| Formula | Space group | Case | Theory | Remark | Lattice thermal conductivity κL at 200 K [W/mK] | Lattice thermal conductivity κL at 400 K [W/mK] | Lattice thermal conductivity κL at 600 K [W/mK] |
|---|---|---|---|---|---|---|---|
| C | Fd-3m | interstitial Zn, charge +2, no free-carrier scattering, 1e20 defects/cm³ | r²SCAN + T-matrix and Boltzmann transport | this method missed its lab check on dopants that give free carriers; may not be converged in the phonon mesh | 383 | 295 | 288 |
| 4H-silicon carbide | - | substitutional Sc on the C site (ScC), 4H phase, 1×10²⁰ cm⁻³ of off-center Sc_C(h) in the +1 charge state, akin to a vacancy-interstitial complex, without electron-phonon scattering, orientationally averaged | r²SCAN + T-matrix and Boltzmann transport | this method missed its lab check on dopants that give free carriers; the defect's scattering is probably a little low | 306 | 126 | 85.9 |